Simulation summary

| crystal | symmetry | system | observed | theory | remark | result |
|---|---|---|---|---|---|---|
| hexagonal Bi₃Sb₃Sr₁₀ | P-62m | - | - | r²SCAN+rVV10 | - | transport spin polarization -43 % |
| orthorhombic MoO₁₅Sr₅Ti₄ | Cmmm | - | - | HSE06 | - | magnitude of the largest Mo magnetic moment within atomic spheres 0.95 μ_B |
| monoclinic AtCl₄Rb₅ | C2/m | - | - | r²SCAN+rVV10 | - | energy separation ΔE to the next valence band 0.43 eV |
| Mg7Ga | I4/mmm | - | - | r2SCAN | - | partial DOS of Ga 4s states at E_F per eV and Ga atom 0.050; partial DOS of Ga 4p states at E_F per eV and Ga atom 0.53 |
| cubic Ba₂MgNpO₆ | Fm-3m | - | formation enthalpy -3.2097 eV/atom (298.15 K) | r²SCAN+U | - | ΔE_f -3.22 eV atom⁻¹ |
| orthorhombic GeLa₃Sn | Fmmm | 119Sn Mössbauer spectrum | - | r2SCAN | - | δ(Sn) relative to CaSnO₃ or SnO₂ 1.85 mm/s; quadrupolar splitting for Sn -0.93 mm/s; principal component of the electric field gradient at the tin site 10.6 ×10²¹ V/m²; EFG asymmetry parameter η at the Sn site 0.62 |
| monoclinic Ba₄S₃Se | P2/m | - | - | r²SCAN+rVV10 | - | average volume per atom 33.0 Å^3/atom |
| orthorhombic CdS₅Sr₂U | Cmc2₁ | - | - | r²SCAN+rVV10 | - | average QTAIM atomic volume of Sr 19.0 Å^3; average QTAIM atomic volume of Cd 18.4 Å^3; average QTAIM atomic volume of U 19.6 Å^3; average QTAIM atomic volume of S 29.0 Å^3 |
| tetragonal Cd₂F₈U | I-42m | - | - | r²SCAN+U | - | electron effective mass for density of states calculations 12 m0; N_c at room temperature 1.1e+21 cm^-3; energy separation to the next conduction band of the same spin 0.00 eV; absolute energy difference between the majority- and minority-spin conduction band edges 0.50 eV; hole effective mass 37 m0; hole density-of-states effective mass 11 m0 |
| monoclinic AsTe₅Y₅ | C2/m | - | - | r²SCAN+rVV10 | - | imaginary dielectric function ε_2 (interband only) at 3 eV 7.3; imaginary dielectric function ε_2 (interband only) at 5 eV 8.3 |
| SnBiAs2 | R3m | - | - | r²SCAN+rVV10 | - | ΔE_f 0.05 eV atom⁻¹ |
| tetragonal Ba₄O₁₀Pu₃ | I4/mmm | - | - | r2SCAN | - | ΔE_f -3.24 eV atom⁻¹ |
| cubic Pd₁₂W | Im-3 | - | - | r2SCAN | - | average volume per atom 15.5 Å^3/atom |
| tetragonal BiPt₂Y₂ | P4/mbm | - | - | r2SCAN | - | ΔE_f -1.16 eV atom⁻¹ |
| tetragonal AgIr₅La₈ | I-4 | - | - | r2SCAN | - | elastic stiffness constant C16 -1.0 GPa |
| orthorhombic Al₃Zn₅ | Cmmm | - | - | r2SCAN | metallic, and in good metals electrons carry most of the heat | Pugh's ratio B/G 3.58; longitudinal wave speed c_L 4.65 km s⁻¹; transverse sound velocity 2.10 km s⁻¹; average acoustic velocity 2.37 km s⁻¹; Θ_D 285 K; glass limit of κ_lat 0.81 W/(m·K) |
| orthorhombic AgBa₂Si | Amm2 | - | - | r2SCAN | - | average QTAIM atomic volume of Ba 33.3 Å^3; average QTAIM atomic volume of Ag 33.7 Å^3; average QTAIM atomic volume of Si 36.5 Å^3 |
| trigonal Cl₈Co₄Cs | P3 | - | - | r²SCAN+U+rVV10 | - | valence-band effective DOS at room temperature 7.4e+20 cm^-3; splitting between the top valence band and the next same-spin band 1.50 eV; absolute energy difference between the majority- and minority-spin VBMs 2.00 eV |
| orthorhombic CoFe₂Zr₃ | Cmmm | - | - | r2SCAN | - | nearest-neighbour Zr–Fe distance 2.76 Å; nearest-neighbour Zr–Co distance 2.77 Å |
| LuCmV2O8 | I-4m2 | - | - | r2SCAN | - | valence-band effective DOS at room temperature 9.5e+20 cm^-3; splitting between the top valence band and the next same-spin band 0.00 eV; absolute energy difference between the majority- and minority-spin VBMs 0.97 eV |
| tetragonal Bi₂PdPt₇Sb₂ | I4/mmm | - | - | r2SCAN | - | lightness (L*) 83; a* 3; colour coordinate b* 4; C*_ab 5 |
| Sc4Sb2TeSe | P2/m | - | - | r2SCAN | - | mean atoms-in-molecules (AIM) charge on Sc 1.57 e; mean atoms-in-molecules (AIM) charge on Sb -1.68 e; mean atoms-in-molecules (AIM) charge on Te -1.42 e; mean atoms-in-molecules (AIM) charge on Se -1.51 e |
| tetragonal Al₄CoLaSi₂ | P4/mmm | - | - | r2SCAN | - | electron occupation of the 3p subshell per aluminum atom 2.0; centroid of the occupied Al 3p PDOS (E_F = 0) -3.94 eV; electron occupation of the 3p subshell per silicon atom 2.9; centroid of the occupied Si 3p PDOS (E_F = 0) -3.81 eV |
| orthorhombic KO₉S₂V | P2₁2₁2₁ | - | - | r2SCAN | - | hole effective mass along the a axis 8.9 m0; c-axis hole mass m_h,c 11 m0; hole effective mass along b 23 m0 |